Simulation summary

## amorphous InGaZnO4 with a low mass density of 5.24 g cm⁻³, O atom (bonded to 1 In and 2 Ga; 3.45 Å from the defect) at an O vacancy holding one H (charge +1; as H on metal; the missing O was bonded to 2 Ga and 1 Zn; nearest metals Ga at 1.8 Å, Zn at 2.0 Å, Ga at 2.7 Å, Zn at 3.1 Å and Zn at 3.6 Å)
HSE06 on r²SCAN geometries results
remark: such values missed their lab check; a learned potential made the glass
¹⁷O quadrupolar coupling constant C_Q: 5.95 MHz